First-principles data

With rev-vdW-DF2 with spin-orbit coupling, we obtain for a PtSe$_{2}$ monolayer on a polar single-layer CuInP$_{2}$Se$_{6}$ substrate (√3×√3 on 1×1 cells, rotated by 30°, the polar layer strained to fit, as the polar layer's dipole switches from away from PtSe2 to toward it) (remark: not checked against measurements) a variation of the valence band offset (VBO), taken as the edge of PtSe$_{2}$ minus that of the polar layer of -0.254 eV and a mean electrostatic potential shift Δφ at the atoms of PtSe$_{2}$ minus that at the atoms of the polar layer of 0.231 V.
With HSE06 on r2SCAN+rVV10 geometries, we obtain for a MoS$_{2}$ monolayer on a polar single-layer CuBiP$_{2}$S$_{6}$ substrate (2×2 stacked on 1×1, lattice mismatch accommodated by straining the polar layer, when its dipole moment, initially directed away from MoS$_{2}$, is reversed) (remark: not checked against measurements) a variation of the valence band offset (VBO), taken as the edge of MoS$_{2}$ minus that of the polar layer of -0.228 eV and a mean electrostatic potential shift Δφ at the atoms of MoS$_{2}$ minus that at the atoms of the polar layer of 0.284 V.
Calculations on the HfSe$_{2}$(1L)/Ga$_{2}$Se$_{3}$(1L) stack (polar Ga$_{2}$Se$_{3}$, α-In$_{2}$Se$_{3}$ prototype) (1×1 stacked on 1×1, lattice mismatch accommodated by straining the polar layer, when its dipole moment, initially directed away from HfSe$_{2}$, is reversed) with rev-vdW-DF2 with spin-orbit coupling (remark: not checked against measurements; rough, as the gap is nearly or fully closed) yield a variation of the valence band offset (VBO), taken as the edge of HfSe$_{2}$ minus that of the polar layer of -0.769 eV, a CBO change (HfSe$_{2}$ minus polar layer) of -0.688 eV and a mean electrostatic potential shift Δφ at the atoms of HfSe$_{2}$ minus that at the atoms of the polar layer of 0.796 V.
With HSE06 on r2SCAN+rVV10 geometries, we obtain for a HfS$_{2}$ monolayer on a polar single-layer CuInP$_{2}$S$_{6}$ substrate (√3×√3 on 1×1 cells, rotated by 30°, the polar layer strained to fit, as the polar layer's dipole switches from away from HfS2 to toward it) (remark: not checked against measurements) a variation of the valence band offset (VBO), taken as the edge of HfS$_{2}$ minus that of the polar layer of -0.601 eV, a CBO change (HfS$_{2}$ minus polar layer) of -0.639 eV and a mean electrostatic potential shift Δφ at the atoms of HfS$_{2}$ minus that at the atoms of the polar layer of 0.628 V.
With rev-vdW-DF2 with spin-orbit coupling, we obtain for monolayer WS2 on a polar monolayer of CuInP2S6 (2×2 on 1×1 cells, the polar layer strained to fit, as the polar layer's dipole switches from away from WS2 to toward it) (remark: not checked against measurements) a variation of the valence band offset (VBO), taken as the edge of WS$_{2}$ minus that of the polar layer of -0.366 eV and a mean electrostatic potential shift Δφ at the atoms of WS$_{2}$ minus that at the atoms of the polar layer of 0.395 V.
Calculations on monolayer WS2 on a polar monolayer of CuInP2Se6 (2×2 on 1×1 cells, the polar layer strained to fit, as the polar layer's dipole switches from away from WS2 to toward it) with HSE06 on r2SCAN+rVV10 geometries (remark: not checked against measurements) yield a variation of the valence band offset (VBO), taken as the edge of WS$_{2}$ minus that of the polar layer of -0.358 eV, a CBO change (WS$_{2}$ minus polar layer) of -0.400 eV and a mean electrostatic potential shift Δφ at the atoms of WS$_{2}$ minus that at the atoms of the polar layer of 0.368 V.
Calculations on the MoSe$_{2}$(1L)/Ga$_{2}$Se$_{3}$(1L) stack (polar Ga$_{2}$Se$_{3}$, α-In$_{2}$Se$_{3}$ prototype) (2×2 on √3×√3 cells, rotated by 30°, the polar layer strained to fit, as the polar layer's dipole switches from away from MoSe2 to toward it) with HSE06 on r2SCAN+rVV10 geometries (remark: not checked against measurements) yield a variation of the valence band offset (VBO), taken as the edge of MoSe$_{2}$ minus that of the polar layer of -1.242 eV, a CBO change (MoSe$_{2}$ minus polar layer) of -1.257 eV and a mean electrostatic potential shift Δφ at the atoms of MoSe$_{2}$ minus that at the atoms of the polar layer of 1.231 V.
With HSE06 on r2SCAN+rVV10 geometries, we obtain for the SnSe$_{2}$(1L)/Ga$_{2}$Se$_{3}$(1L) stack (polar Ga$_{2}$Se$_{3}$, α-In$_{2}$Se$_{3}$ prototype) (1×1 stacked on 1×1, lattice mismatch accommodated by straining the polar layer, when its dipole moment, initially directed away from SnSe$_{2}$, is reversed) (remark: not checked against measurements) a variation of the valence band offset (VBO), taken as the edge of SnSe$_{2}$ minus that of the polar layer of -1.289 eV, a CBO change (SnSe$_{2}$ minus polar layer) of -1.484 eV and a mean electrostatic potential shift Δφ at the atoms of SnSe$_{2}$ minus that at the atoms of the polar layer of 1.248 V.
With rev-vdW-DF2 with spin-orbit coupling, we obtain for monolayer HfS2 on a polar monolayer of α-In2Se3-type Ga2S3 (1×1 on 1×1 cells, the polar layer strained to fit, as the polar layer's dipole switches from away from HfS2 to toward it) (remark: not checked against measurements) a variation of the valence band offset (VBO), taken as the edge of HfS$_{2}$ minus that of the polar layer of -1.337 eV and a mean electrostatic potential shift Δφ at the atoms of HfS$_{2}$ minus that at the atoms of the polar layer of 1.337 V.
With HSE06 on r2SCAN+rVV10 geometries, we obtain for a MoS$_{2}$ monolayer on a polar single-layer CuGaP$_{2}$Se$_{6}$ substrate (2×2 stacked on 1×1, lattice mismatch accommodated by straining the polar layer, when its dipole moment, initially directed away from MoS$_{2}$, is reversed) (remark: not checked against measurements) a variation of the valence band offset (VBO), taken as the edge of MoS$_{2}$ minus that of the polar layer of -0.303 eV, a CBO change (MoS$_{2}$ minus polar layer) of -0.338 eV and a mean electrostatic potential shift Δφ at the atoms of MoS$_{2}$ minus that at the atoms of the polar layer of 0.309 V.